First-principles data

Formula & Symmetry & Case & Functional & Remark & Result \\
\hline
Au5MgSr & I-4m2, tetragonal & Pb_Mg defect, 1 of 4 replaced & optB88-vdW & - & D(E) averaged from about 0.4 eV below to about 0.4 eV above EF 0.331 states/eV per atom \\
Rb2PdH4 & P42/mnm & - & GGA-PBEsol & - & ΔEf -0.3 eV atom⁻¹ \\
FeHf2In & P4/mmm, tetragonal & - & HSE12 & - & D(E) averaged from about 0.4 eV below to about 0.4 eV above EF 0.424 states/eV per atom \\
In4P2AsSb & I-4 & Ge substituting for As, 1 in 5 & HSE06 & doubtful: it includes the strain energy of another functional's geometry & ΔE_sub 1.6 eV \\
Ruddlesden-Popper Ba2O4Zr & - & - & HSE06 & - & calculated band-gap energy 4.6 eV \\
Pd7Si2Y & I4/mmm, tetragonal & - & SevenNet-l3i5 (machine-learned potential) & - & c44 42.81 GPa; Poisson's ratio from the Hill-averaged bulk and shear moduli 0.356; polycrystalline longitudinal sound velocity 4.927 km s⁻¹; transverse wave speed cT in a polycrystalline solid 2.328 km s⁻¹; θD from elastic constants 305.9 K \\
Al2Cu4Y & I4/mmm, tetragonal & - & PET-OMat-S (machine-learned potential) & - & compression modulus 106 GPa \\
FeMn2O9Sr3 & P3m1, trigonal & Mn_Sr⁰ defect (site 3 of 3), 45-atom supercell, referenced to the pure elements & TM & doubtful: it includes the strain energy of another functional's geometry & E_f 5.0 eV \\
Ni3GeSi & P-6m2 & (11-20) surface, 5.7 Å film & GGA-PBEsol & - & calculated band-gap energy 0.0 eV \\
hexagonal WSi2 & P6222 & Br substituting for Si, 1 in 18 & WC & - & calculated HOMO-LUMO gap 0.000 eV \\
AlIn2Mg9 & P4/mmm, tetragonal & Ca_Mg defect (site 1 of 4), 1 of 36 replaced & LDA & - & ΔE_sub -0.2 eV \\
TaAt4 & C2/m & Te substituting for At (site 3 of 3), 1 in 24 & TM & - & calculated HOMO-LUMO gap 0.000 eV \\